At the PBE+D3(BJ) level, a freestanding sheet of tungsten disulfide (WS2) (2L, parallel orientation, S eclipsing S) shows a valence band maximum below the vacuum level of 5.51 eV.
According to PBE+D4, a freestanding sheet of BiSbSe3 (bilayer, parallel stacking, Se over Sb) (remark: doubtful) has a valence band maximum below the vacuum level of 5.36 eV.